DFT results

We ran r²SCAN+rVV10 on EuCN2 (Pnnm) and found that its computed Eg^dir is 0.62 eV. When NiMn₂Si₆ (#65) (spin polarization neglected) is calculated with DFT-PBE, the modulus of elasticity in shear is 109 GPa and the modulus of elasticity in tension is 268 GPa. We ran DFT-r2SCAN on VTiPb₂O₆ (#107) and found that its computed Eg^dir is 1.32 eV. We ran DD-RSH-CAM with spin-orbit coupling on AgNa₂Br₃ (#164) and found that its computed energy band gap is 4.88 eV. We ran rev-vdW-DF2 on LuHCl2 (P63/mmc) and found that its net magnetic moment μ is 0.00 μB per atom. When HgMgCs₂F₆ (#225) is calculated with PBE0, the computed energy band gap is 5.82 eV. We ran r²SCAN+U on U₂MnO₆ (#139) and found that its ρ is 9.42 g/cm^3. We ran DFT-r2SCAN on Au₂Sr (#191) and found that its net magnetic moment μ is 0.00 μB per atom. We ran r²SCANh on ZnMgOS (#186) and found that its computed energy band gap is 2.68 eV. When double perovskite CrFeLa₂O₆ (#148) is calculated with r²SCAN+rVV10, the ρ is 6.79 g/cm^3, the energy above the lowest-energy combination of other phases is 11 meV per atom and the E_coh per atom is 6.47 eV per atom. We ran DFT-r2SCAN on PbTl₂NiSc₅ (#63) and found that its net magnetic moment μ is 0.00 μB per atom. When MnRbBr₃ (#194) is calculated with r²SCAN+rVV10, the net magnetic moment μ is 0.00 μB per atom.